Simulation summary

TiRh2Sn (I4/mmm) was studied in PBEsol, where its intrinsic resistivity at 300 K equals 42.7 μΩ-cm.
Cu$_{4}$PtRh (P4/mmm) was studied in PBEsol, where its intrinsic resistivity at 300 K equals 8.0 μΩ-cm.